According to r2SCAN, an O atom (bonded to 1 In, 2 Ga and 1 Zn; 3.96 Å from the defect) at interstitial H (charge +1; as a hydroxyl; nearest metals Zn at 2.5 Å, Zn at 2.5 Å, In at 2.7 Å, Ga at 3.0 Å and Ga at 3.0 Å) in non-crystalline InGaZnO₄ formed by cooling at 270 kelvin per picosecond (remark: not checked against measurements; a learned potential made the glass; without the cell's charged background, about 0.2 eV higher per unit of positive charge; with the core hole its sign may differ) has an initial-state O 1s core-level binding energy shift relative to the O average in the defect-free film of 0.13 eV and an O 1s binding energy shift without final-state effects, relative to the same atom in the absence of the defect of 0.04 eV.
At the r2SCAN level, an O atom (bonded to 2 Ga and 2 Zn; 2.71 Å from the defect) at an O vacancy holding one H (charge -1; as H on metal; the missing O was bonded to 2 In and 2 Zn; nearest metals In at 2.1 Å, Zn at 2.2 Å, Zn at 2.3 Å, In at 2.4 Å and In at 2.8 Å) in amorphous In-Ga-Zn oxide (In:Ga:Zn = 4:2:3) (remark: not checked against measurements; a learned potential made the glass; it may ionize in a larger cell; metals trap two of the electrons, and in HSE06 such forms are almost never as stable as charge +1; without the cell's charged background, about 0.2 eV higher per unit of positive charge; with the core hole its sign may differ) shows an initial-state O 1s core-level binding energy shift relative to the O average in the defect-free film of 0.25 eV and an O 1s binding energy shift without final-state effects, relative to the same atom in the absence of the defect of 0.06 eV.
According to r2SCAN, an O atom (bonded to 3 In and 1 Zn; 3.33 Å from the defect) at an O vacancy (charge +2; the missing O was bonded to 4 In; nearest metals In at 2.4 Å, In at 2.4 Å, In at 2.5 Å, In at 2.7 Å and Zn at 3.0 Å) in indium zinc oxide (amorphous, 1 In per 2 Zn) (remark: not checked against measurements; a learned potential made the glass; the structure isn't a minimum in HSE06; without the cell's charged background, about 0.2 eV higher per unit of positive charge; with the core hole its sign may differ) has an initial-state O 1s core-level binding energy shift relative to the O average in the defect-free film of -0.04 eV and an O 1s binding energy shift without final-state effects, relative to the same atom in the absence of the defect of 0.02 eV.
At the r2SCAN level, an O atom (bonded to 4 In and 1 Ga; to 3 In and 1 Ga without the defect; 3.53 Å from the defect) at interstitial H (charge -1; as a hydroxyl; nearest metals Zn at 2.3 Å, In at 2.6 Å, In at 2.8 Å, Zn at 2.9 Å and In at 2.9 Å) in amorphous multicomponent oxide with In, Ga and Zn cations in a mole ratio of 5:1:6 (remark: not checked against measurements; a learned potential made the glass; it may ionize in a larger cell; metals trap two of the electrons, and in HSE06 such forms are almost never as stable as charge +1; without the cell's charged background, about 0.2 eV higher per unit of positive charge; with the core hole its sign may differ) shows an initial-state O 1s core-level binding energy shift relative to the O average in the defect-free film of -0.18 eV and an O 1s binding energy shift without final-state effects, relative to the same atom in the absence of the defect of -0.27 eV.
According to r2SCAN, an O atom (bonded to 2 In and 1 Zn; 3.09 Å from the defect) at an O vacancy holding two H (charge +2; as one H on metal and a hydroxyl; the missing O was bonded to 4 In; nearest metals In at 2.0 Å, In at 2.2 Å, In at 2.3 Å, In at 2.5 Å and Ga at 3.5 Å) in amorphous In-Ga-Zn oxide (In:Ga:Zn = 3:1:2) (remark: not checked against measurements; a learned potential made the glass; includes a lasting rearrangement of the glass; without the cell's charged background, about 0.2 eV higher per unit of positive charge; with the core hole its sign may differ) has an initial-state O 1s core-level binding energy shift relative to the O average in the defect-free film of 0.39 eV and an O 1s binding energy shift without final-state effects, relative to the same atom in the absence of the defect of 0.27 eV.
According to r2SCAN, an O atom (bonded to 1 Ga and 2 Zn; to 1 Ga and 3 Zn without the defect; 2.85 Å from the defect) at interstitial H (charge +1; as a hydroxyl; nearest metals Ga at 2.4 Å, Zn at 2.6 Å, Zn at 2.7 Å, Zn at 2.8 Å and Ga at 3.2 Å) in amorphous multicomponent oxide with In, Ga and Zn cations in a mole ratio of 1:3:6 (remark: not checked against measurements; a learned potential made the glass; without the cell's charged background, about 0.2 eV higher per unit of positive charge; with the core hole its sign may differ) has an initial-state O 1s core-level binding energy shift relative to the O average in the defect-free film of -0.10 eV and an O 1s binding energy shift without final-state effects, relative to the same atom in the absence of the defect of -0.24 eV.
At the r2SCAN level, an O atom (bonded to 3 In and 1 Zn; 2.72 Å from the defect) at an O vacancy holding one H (charge +1; as H on metal; the missing O was bonded to 1 In and 3 Zn; nearest metals Zn at 1.7 Å, In at 2.2 Å, Zn at 2.4 Å, Zn at 2.5 Å and In at 3.3 Å) in amorphous In-Zn oxide (In:Zn = 1:1) (remark: not checked against measurements; a learned potential made the glass; without the cell's charged background, about 0.2 eV higher per unit of positive charge; with the core hole its sign may differ) shows an initial-state O 1s core-level binding energy shift relative to the O average in the defect-free film of 0.47 eV and an O 1s binding energy shift without final-state effects, relative to the same atom in the absence of the defect of -0.06 eV.
At the r2SCAN level, an O atom (bonded to 2 Ga and 1 Zn; 3.86 Å from the defect) at interstitial H (charge +1; as a hydroxyl; nearest metals In at 2.5 Å, In at 2.7 Å, Ga at 3.0 Å, In at 3.2 Å and In at 3.3 Å) in amorphous multicomponent oxide with In, Ga and Zn cations in a mole ratio of 1:4:1 (remark: not checked against measurements; a learned potential made the glass; without the cell's charged background, about 0.2 eV higher per unit of positive charge; with the core hole its sign may differ) shows an initial-state O 1s core-level binding energy shift relative to the O average in the defect-free film of 0.14 eV and an O 1s binding energy shift without final-state effects, relative to the same atom in the absence of the defect of 0.17 eV.
According to r2SCAN, an O atom (bonded to 3 In; to 4 In without the defect; 2.99 Å from the defect) at an O vacancy holding one H (charge +1; as H on metal; the missing O was bonded to 4 In; nearest metals In at 2.2 Å, In at 2.2 Å, In at 2.4 Å, In at 2.6 Å and In at 3.6 Å) in amorphous-phase In₂O₃ (remark: not checked against measurements; a learned potential made the glass; includes a lasting rearrangement of the glass; without the cell's charged background, about 0.2 eV higher per unit of positive charge; with the core hole its sign may differ) has an initial-state O 1s core-level binding energy shift relative to the O average in the defect-free film of 0.05 eV and an O 1s binding energy shift without final-state effects, relative to the same atom in the absence of the defect of -0.20 eV.
According to r2SCAN, an O atom (bonded to 3 In and 1 Ga; 3.58 Å from the defect) at interstitial H (charge -1; as H on metal; nearest metals Ga at 1.7 Å, In at 2.0 Å, Ga at 2.7 Å, In at 3.3 Å and In at 3.3 Å) in indium gallium oxide (amorphous, 1 In per 1 Ga) (remark: not checked against measurements; a learned potential made the glass; usually not the lowest form at this charge; without the cell's charged background, about 0.2 eV higher per unit of positive charge; with the core hole its sign may differ) has an initial-state O 1s core-level binding energy shift relative to the O average in the defect-free film of -0.08 eV and an O 1s binding energy shift without final-state effects, relative to the same atom in the absence of the defect of -0.06 eV.
According to r2SCAN, an O atom (bonded to 2 In and 2 Zn; 3.37 Å from the defect) at an O vacancy holding two H (charge +2; as one H on metal and a hydroxyl; the missing O was bonded to 4 Zn; nearest metals Zn at 2.0 Å, Zn at 2.3 Å, Zn at 2.3 Å, Zn at 2.3 Å and Zn at 3.5 Å) in amorphous In-Ga-Zn oxide (In:Ga:Zn = 1:1:4) (remark: not checked against measurements; a learned potential made the glass; without the cell's charged background, about 0.2 eV higher per unit of positive charge; with the core hole its sign may differ) has an initial-state O 1s core-level binding energy shift relative to the O average in the defect-free film of 0.18 eV and an O 1s binding energy shift without final-state effects, relative to the same atom in the absence of the defect of 0.04 eV.
According to r2SCAN, an O atom (bonded to 3 In and 1 Ga; 3.98 Å from the defect) at an O vacancy (charge 0; the missing O was bonded to 2 In and 1 Zn; nearest metals Zn at 1.7 Å, In at 1.9 Å, In at 2.1 Å, In at 3.3 Å and Zn at 3.5 Å) in amorphous In-Ga-Zn oxide (In:Ga:Zn = 2:1:3) (remark: not checked against measurements; a learned potential made the glass; it may ionize in a larger cell; with the core hole its sign may differ) has an initial-state O 1s core-level binding energy shift relative to the O average in the defect-free film of -0.13 eV and an O 1s binding energy shift without final-state effects, relative to the same atom in the absence of the defect of 0.10 eV.